Calculated properties

Al(CH3)3 adsorbed on Al-terminated θ-CuAl2(001) precovered with 8.2 Cl per nm², 1.46 nm² cell
functional: rev-vdW-DF2
remark: a rough estimate, and no saddle; the path's top lies elsewhere
energy to press the molecule through the layer, relative to the gas: 0.22 eV